DFT results

revTPSS run on TaZrTi2Si4 in Pm finished: density of states within about 0.4 eV of the Fermi level = 0.407 states/eV per atom
GGA-PBE run on fcc Pd, substitutional platinum atom, 1 of 27 replaced (remark: doubtful) finished: density of states within about 0.4 eV of the Fermi level = 1.565 states/eV per atom
r²SCAN run on PtCo2MnFe4 in P4/mmm finished: density of states within about 0.4 eV of the Fermi level = 0.523 states/eV per atom, spin polarisation near the Fermi level = -39.37 %, largest spin moment on one atom = 3.100 μB
r²SCAN run on NiCoTi2Si8 in Cmmm, neutral antisite silicon on the titanium sublattice, 24-atom supercell finished: density of states within about 0.4 eV of the Fermi level = 0.370 states/eV per atom
LAK run on Nb2CP MAX phase, carbon-site oxygen, 1 of 8 replaced finished: density of states within about 0.4 eV of the Fermi level = 0.381 states/eV per atom
GGA-PBEsol run on FeMnP2 in Pmn2_1, neutral manganese vacancy, 32-atom supercell finished: density of states within about 0.4 eV of the Fermi level = 0.666 states/eV per atom, spin polarisation near the Fermi level = -22.20 %, net spin moment of the cell = 6.118 μB, largest spin moment on one atom = 0.804 μB
r2SCAN+rVV10 run on 6R-TaS2, sulfur-site selenium (site 4 of 4), 1 of 16 replaced finished: density of states within about 0.4 eV of the Fermi level = 0.461 states/eV per atom
GGA-PBE run on Nb4TaTiN6 in P3m1, nitrogen-site carbon (site 1 of 6), 16.7% C-doped finished: density of states within about 0.4 eV of the Fermi level = 0.370 states/eV per atom
GGA-PBE run on Al3Zr10Sb3 in P-62m, aluminum-site zinc, 1 of 6 replaced finished: density of states within about 0.4 eV of the Fermi level = 0.688 states/eV per atom
GGA-PBEsol run on Zr2CS MAX phase in P6_3/mmc finished: density of states within about 0.4 eV of the Fermi level = 0.218 states/eV per atom
LDA run on AlCu5 in P2/m finished: density of states within about 0.4 eV of the Fermi level = 0.312 states/eV per atom
GGA-PBEsol run on ordered Sn0.5Ge0.5 in P-3m1, germanium-site phosphorus, 1 of 18 replaced finished: density of states within about 0.4 eV of the Fermi level = 0.277 states/eV per atom
GGA-PBEsol run on MoTi4N5 in C2/m, nitrogen-site carbon (next to 2 Mo and 4 Ti), 1 of 15 replaced finished: density of states within about 0.4 eV of the Fermi level = 0.398 states/eV per atom
TPSS run on AlGaIr4Be2 in R-3m, aluminum-site germanium, 1 of 4 replaced (remark: doubtful: the average over energy may be far from the value at the Fermi level itself, and can even change the other way) finished: density of states within about 0.4 eV of the Fermi level = 0.230 states/eV per atom
GGA-PBE run on ZrHf5 in P-6m2 finished: density of states within about 0.4 eV of the Fermi level = 0.856 states/eV per atom
LDA run on Ru2LaSi2 in I4/mmm, neutral ruthenium vacancy, 25-atom supercell finished: density of states within about 0.4 eV of the Fermi level = 0.576 states/eV per atom
GGA-PBEsol run on W7Ti in Cmmm, tungsten-site tantalum (site 1 of 4), 14.3% Ta-doped finished: density of states within about 0.4 eV of the Fermi level = 0.663 states/eV per atom
r²SCAN run on WCoP in Pnma, cobalt-site zinc, 1 of 8 replaced finished: density of states within about 0.4 eV of the Fermi level = 0.629 states/eV per atom
GGA-PBEsol run on ZnAl in Pmma finished: density of states within about 0.4 eV of the Fermi level = 0.360 states/eV per atom, energy of mixing from Al and Zn in the P63/mmc structure = 65.37 meV/atom
SCAN run on ordered Ta0.5Nb0.5Co2 in P-3m1 finished: density of states within about 0.4 eV of the Fermi level = 1.290 states/eV per atom, spin polarisation near the Fermi level = -14.77 %, largest spin moment on one atom = 1.647 μB
rVV10 run on MoVSTe3 in P3m1 finished: density of states within about 0.4 eV of the Fermi level = 0.495 states/eV per atom, spin polarisation near the Fermi level = -22.92 %, largest spin moment on one atom = 0.688 μB
GGA-PBE run on GaBNSb in P3m1, neutral Ga vacancy, 36-atom cell finished: density of states within about 0.4 eV of the Fermi level = 0.125 states/eV per atom
PBE+D3(BJ) run on WNbSe2Te2 in P3m1 (remark: doubtful) finished: density of states within about 0.4 eV of the Fermi level = 0.461 states/eV per atom
r²SCAN run on LiGa in Fd-3m, neutral Li vacancy, 32-atom cell finished: density of states within about 0.4 eV of the Fermi level = 0.064 states/eV per atom
WC run on Ga3AlAs2Bi2 in Pm, Si substituting for Ga (site 3 of 3), 8.33% Si finished: density of states within about 0.4 eV of the Fermi level = 0.151 states/eV per atom
MS2 run on Si2CGe in P-4m2, carbon-site boron, 25% B-doped finished: density of states within about 0.4 eV of the Fermi level = 0.206 states/eV per atom
r2SCAN+rVV10 run on cubic Laves phase W2Zr, tungsten-site niobium, 1 of 16 replaced finished: density of states within about 0.4 eV of the Fermi level = 0.487 states/eV per atom
GGA-PBE run on B35 FeGe, neutral carbon interstitial, 36-atom supercell finished: density of states within about 0.4 eV of the Fermi level = 0.724 states/eV per atom, spin polarisation near the Fermi level = -42.96 %, net spin moment of the cell = 20.11 μB, largest spin moment on one atom = 1.805 μB
LDA run on ordered Ta0.5Nb0.5S2, freestanding sheet finished: density of states within about 0.4 eV of the Fermi level = 0.637 states/eV per atom
r²SCAN run on PbTaSe2 in P-6m2, tantalum-site tungsten, 11.1% W-doped (remark: doubtful) finished: density of states within about 0.4 eV of the Fermi level = 0.308 states/eV per atom
WC run on V2Zr in I4_1/amd, zirconium-site tantalum, +2.4% equibiaxial strain parallel to (001), Ta doping level 12.5% finished: density of states within about 0.4 eV of the Fermi level = 1.719 states/eV per atom
WC run on SnSi4C3Ge2 in Cm, carbon-site boron (site 1 of 3), 11.1% B-doped finished: density of states within about 0.4 eV of the Fermi level = 0.176 states/eV per atom